| crystal | space group | theory | remark | enthalpy of mixing ΔH_mix from the P4/mmm end members UWN4 and UMoN4 [meV atom⁻¹] |
|---|---|---|---|---|
| U2MoWN8 | I4/mmm | r2SCAN meta-GGA | doubtful: the cell and its end members may not have kept one structure | -0.822 |